DFT results

- Ir3Fe in Pm-3m, cubic, uniaxial [001] strain of +0.8%: DFT (LDA) magnetic moment 0.0 μ_B/atom
- Ga2Cr5C3 in R-3m, rhombohedral: MACE-MPA-0 (machine-learned potential) bulk elastic modulus 183 GPa
- Ge3Sn4C3 in R3m, rhombohedral, under an applied pressure of 10 GPa: DFT-PBEsol density of electronic states g(E) within roughly 0.2 eV on either side of the Fermi level 0.264 states/eV per atom
- Cu3Sr in R-3m, rhombohedral: PBEsol+SOC density of electronic states g(E) within roughly 0.2 eV on either side of the Fermi level 0.393 states/eV per atom
- Hf3Sr4O10 in I4/mmm, tetragonal, under biaxial strain of -1% in the (110) plane: MACE-MPA-0 (machine-learned potential) volume 15 Å^3/atom
- ZnLiRu2Sc8 in I4/mmm, tetragonal: PET-OMat-S (machine-learned potential) enthalpy of formation -0.2 eV per atom
- Ag3NaFr4S4 in C2/m, monoclinic, under an applied pressure of 4 GPa: DFT-r2SCAN conduction-band effective mass 0.40 m_e
- delafossite CuScO2 in R-3m, rhombohedral, ε_biax = +4.5% in the (0001) plane, all other strains zero: DFT-r2SCAN (remark: doubtful) m_h* (harmonic average over directions) 1.122 m_e
- Bi2CaS4 in I422, tetragonal: DFT-PBEsol volume 25 Å^3/atom
- ordered Sc0.25In0.75N in P-43m, cubic: PET-MAD-S 1.6 (machine-learned potential) bulk elastic modulus 135 GPa
- ordered Zn0.4Hg0.6Te in I-4m2, tetragonal, fixed Cd2Hg3Te5 cell: DFT-PBEsol C44 22.40 GPa, Poisson's ratio (Voigt–Reuss–Hill average) 0.262, polycrystalline longitudinal sound velocity 2.797 km/s, transverse acoustic velocity v_T in polycrystalline form 1.589 km/s, θ_D^el 161.6 K
- chalcopyrite CdGeAs2 in I-42d, at 0.5 GPa: LAK calculated electronic band gap 0.2 eV [experimental value: CdGeAs2 (I-42d) at ambient pressure: band gap 0.53 eV]